r²SCAN+rVV10 gives C10H8Cl2MnN2 [#50] an avg. on-site spring constant k of N of 621 N/m, an avg. on-site spring constant k of H of 230 N/m, an avg. on-site spring constant k of Mn of 97 N/m, an avg. on-site spring constant k of C of 800 N/m and an avg. on-site spring constant k of Cl of 58 N/m.

r2SCAN predicts that cuspidine-type Gd4Ga2O9 has an avg. on-site spring constant k of Gd of 208 N/m, an avg. on-site spring constant k of Ga of 392 N/m and an avg. on-site spring constant k of O of 192 N/m.

r²SCAN+rVV10 predicts that Ag2CdSiTeSe3 [#8] has an avg. on-site spring constant k of Ag of 53 N/m, an avg. on-site spring constant k of Cd of 74 N/m, an avg. on-site spring constant k of Si of 211 N/m, an avg. on-site spring constant k of Te of 122 N/m and an avg. on-site spring constant k of Se of 130 N/m.

r2SCAN gives MgVO(AsO4) [#19] an avg. on-site spring constant k of Mg of 162 N/m, an avg. on-site spring constant k of V of 315 N/m, an avg. on-site spring constant k of As of 790 N/m and an avg. on-site spring constant k of O of 264 N/m.

r2SCAN gives Ca2PF [#59] an avg. on-site spring constant k of Ca of 95 N/m, an avg. on-site spring constant k of P of 96 N/m and an avg. on-site spring constant k of F of 71 N/m.

r²SCAN+rVV10 gives LaAgSb2 [#129] an avg. on-site spring constant k of La of 103 N/m, an avg. on-site spring constant k of Ag of 54 N/m and an avg. on-site spring constant k of Sb of 89 N/m.

r²SCAN+rVV10 gives K4BaV2S8 [#72] an avg. on-site spring constant k of K of 26 N/m, an avg. on-site spring constant k of Ba of 77 N/m, an avg. on-site spring constant k of V of 414 N/m and an avg. on-site spring constant k of S of 124 N/m.

r²SCAN+rVV10 predicts that BaSrMgTe3 [Pnma] has an avg. on-site spring constant k of Ba of 58 N/m, an avg. on-site spring constant k of Sr of 49 N/m, an avg. on-site spring constant k of Mg of 79 N/m and an avg. on-site spring constant k of Te of 70 N/m.

r2SCAN predicts that WRh3 [#194] has an avg. on-site spring constant k of W of 208 N/m and an avg. on-site spring constant k of Rh of 222 N/m.

r2SCAN predicts that LaAg2 [#74] has an avg. on-site spring constant k of La of 55 N/m and an avg. on-site spring constant k of Ag of 66 N/m.

r2SCAN gives MgPtSi [#62] an avg. on-site spring constant k of Mg of 70 N/m, an avg. on-site spring constant k of Pt of 130 N/m and an avg. on-site spring constant k of Si of 165 N/m.

r²SCAN+rVV10 predicts that PuBr3-type DyCl3 has an avg. on-site spring constant k of Dy of 150 N/m and an avg. on-site spring constant k of Cl of 85 N/m.